With HISS + transition-state theory with r2SCAN prefactors, we obtain for oxygen vacancy in amorphous indium–zinc oxide (In:Zn atomic ratio 1:2) (156-atom model no. 5) (remark: a learned potential made the glass; not checked against measurements) a log10 of the defect's diffusivity in cm²/s (charge +2, at 100 °C) of -18.8, a log10 of the defect's diffusivity in cm²/s (charge +2, at 200 °C) of -15.0, a log10 of the defect's diffusivity in cm²/s (charge +2, at 300 °C) of -12.5 and a log10 of the defect's diffusivity in cm²/s (charge +2, at 400 °C) of -10.8.
Calculations on the gas-phase ion-pair formation e⁻ + AlH2(iPr) → AlH2⁻ + iPr⁺ + e⁻ with ωB97M-V//ωB97X-D3(BJ) (remark: not checked against measurements) yield a thermochemical threshold energy at 0 K of 9.22 eV.
Calculations on Pca2₁ ZrO2 with In on 3.12% and Nb on 3.12% of the cation sites (σ = 0, single SQS configuration, Zr30InNbO64) with GGA-PBEsol (remark: not checked against measurements) yield a Hill bulk modulus of 202 GPa and a Hill shear modulus of 101 GPa.
With optB88-vdW on rev-vdW-DF2 geometries, we obtain for an ordered monolayer of the alcohol C12H26O (R-OH → RO* + ½ H2, R = dodecyl) on bare Cu(111) surface (remark: not checked against measurements; a small difference, which magnifies errors) a reaction energy per added molecule (on going from 3.64 to 4.55 per nm², negative if favourable) of -1.7 eV and a reaction energy per added molecule (on going from 4.55 to 5.21 per nm², negative if favourable) of -0.8 eV.
Calculations on the reaction Hf(NEtMe)4 → HfC12H32N4(H)* (in which the surface's O-H bond parts, with what it took from the surface in brackets; Hf(NEtMe)4 = tetrakis(ethylmethylamido)hafnium) at a full inhibitor layer of acetylacetone (enol) (bound by Hacac + OH* → C5H7O2* + H2O; 3.3 per nm²), less one molecule per cell, on non-crystalline HfO2 with 6.7 surface OH groups per square nanometer (lateral cell area 1.19 nm², under 10 Pa of gas) with transition-state theory on HSE06-D3(BJ)//r2SCAN+rVV10 (remark: not checked against measurements; a product has no bond to the surface, and might desorb; crowded by its periodic images; one patch of a glass that a learned potential made; the product can fall back, so it assumes a further step that takes 1 s; with estimated vibrations) yield a log10 of the net rate per site in s⁻¹, ignoring competing reactions (150 °C) of -21.9, a log10 of the net rate per site in s⁻¹, ignoring competing reactions (250 °C) of -21.6 and a log10 of the net rate per site in s⁻¹, ignoring competing reactions (350 °C) of -21.4.
With ωB97X-D3(BJ), we obtain for the pre-reaction adduct for gas-phase formation of MoOClF3 and SiF(OSiH3)3 from MoOF4 and SiCl(OSiH3)3 (singlet; second reactant: a molecular model of a chloride; surface modeled: silica) a Mo-F distance (bond that the reaction breaks) of 1.85 Å, a Mo-F Mayer bond order (bond that the reaction breaks) of 0.87, a Si-Cl distance (bond that the reaction breaks) of 2.03 Å, a Si-Cl Mayer bond order (bond that the reaction breaks) of 1.19, a Mo-Cl distance (bond that the reaction forms) of 4.57 Å and a Mo-Cl Mayer bond order (bond that the reaction forms) of 0.00.
Calculations on Ni-doped monoclinic ZrO2 (P21/c) with Ni on 9.38% of cation sites and charge-compensating vacancies on 4.69% of O sites (σ = 0, single SQS configuration, Zr29Ni3O61) with HSE (remark: not checked against measurements) yield a mean optical permittivity of 4.41.
Calculations on phosphorus replacing silicon next to fluorine replacing carbon (P_Si–F_C) in 4H-SiC (4H polytype, charge +1, spin 1/2, on the hexagonal site of Si and the quasi-cubic site of C, about C1 symmetry, nucleus: F with 2 Si at 1.77 Å, part of the defect, 2.58 Å from the atom with the most spin) with r2SCAN on HSE06 geometries (remark: in a test radical the isotropic part was over 25% off the all-electron value) yield an isotropic ¹⁹F hyperfine coupling a of 437 MHz and an axial ¹⁹F hyperfine coupling b (A∥ = a + 2b) of 41.3 MHz.
Calculations on aluminum-doped tetragonal Hf0.5Zr0.5O2 (space group P42/nmc) with Al on 6.25% of its cation sites and compensating vacancies on 1.56% of its O sites (σ = 0, single SQS configuration, Hf15Zr15Al2O63) with HSE (remark: the same calculation in r2SCAN+rVV10 missed its lab check; the tetragonal cell is distorted, and is tetragonal only on average; the cell is held, and may deform if free; linear only in small fields; functionals disagree widely) yield a mean static permittivity (at fixed strain) of 31.3, a lowest principal static permittivity (at fixed strain) of 18.7, a middle principal static permittivity (at fixed strain) of 26.6 and a highest principal static permittivity (at fixed strain) of 48.5.
Calculations on aqueous [B(C2H3O2)(OH)2] (trigonal planar, singlet, ligand bound by 1 carboxyl O; ligand, in any protonation state: acetate) with ωB97M-V/SMD//B3LYP-D4 with 12 explicit outer waters yield a total intrinsic atomic orbital charge on the outer waters of 0.00 e.
With optB88-vdW//r2SCAN+rVV10, we obtain for H2 adsorbed on amorphous SiO2 with 4.1 OH per nm², carrying the product of O-H* + WF6 → O-WF5* + HF (1.45 nm² cell) (remark: not checked against measurements; one patch of a glass that a learned potential made; the reference surface relaxed to a lower form; the slab has a lower form) a molecular adsorption energy (negative if bound) of -0.07 eV.
Calculations on an O atom (of a hydroxyl; neighbours Zn at 2.05 Å (which has 4 O), Zn at 2.05 Å (4 O), Zn at 2.15 Å (4 O); H at 0.987 Å; 0.99 Å from the defect) at interstitial H (charge +1; as a hydroxyl; nearest metals Zn at 2.5 Å, Zn at 2.5 Å, Zn at 2.6 Å, Zn at 2.7 Å and Ga at 3.2 Å) in amorphous oxide with a metal composition of In:Ga:Zn = 1:1:4 with LAK ΔSCF on r2SCAN geometries (remark: a learned potential made the glass; without the cell's charged background, about 0.2 eV higher per unit of positive charge) yield a core-level O 1s binding-energy shift (relative to its element's mean in the defect-free film) of 1.78 eV.
With r2SCAN with semicore states, we obtain for a Ga atom (bonded to 4 O at 1.79 to 1.90 Å) (the higher in coupling of 2 such) in amorphous oxide with a metal composition of In:Ga:Zn = 3:1:1 (defect-free quenched configuration #4) (remark: such values missed their lab check; a learned potential made the glass) a quadrupole coupling C_Q of ⁷¹Ga of 21.0 MHz.
With HSE06 on r2SCAN+rVV10 geometries, we obtain for rutile TiO2 with 1 Al for Ti and 1 F for O in 8 formula units (lowest arrangement found, (110) film at -2% biaxial strain, space group Cm) (remark: not checked against measurements) a calculated band gap of 3.71 eV.
Calculations on the perfect 60° dislocation in Ge (space group Fd-3m) (Burgers vector 1/2⟨110⟩, line along ⟨110⟩, glide plane (111), core structure: glide set, with a 5/7 ring and a single period, dipole array with cores 20 Å apart) with HSE06 on r2SCAN geometries (remark: this method missed its lab check; the cell has little or no gap, so it may not be converged; bands overlap or are partly filled) yield a highest filled level above the bulk valence band (with a bulk gap of 0.77 eV) of 0.02 eV and a lowest empty level above the bulk valence band (with a bulk gap of 0.77 eV) of 0.12 eV.
With ωB97M-V//ωB97X-D3(BJ), we obtain for the gas-phase formation of IrH(CO)3 and Al(CH3)2Cl from IrCl(CO)3 and AlH(CH3)2 via ligand exchange (remark: not checked against measurements) a reaction enthalpy at 298 K of -103.9 kJ/mol, a Gibbs energy of reaction at 100 °C and 1 bar of -106.7 kJ/mol, a Gibbs energy of reaction at 200 °C and 1 bar of -107.6 kJ/mol, a Gibbs energy of reaction at 300 °C and 1 bar of -108.6 kJ/mol and a Gibbs energy of reaction at 400 °C and 1 bar of -109.6 kJ/mol.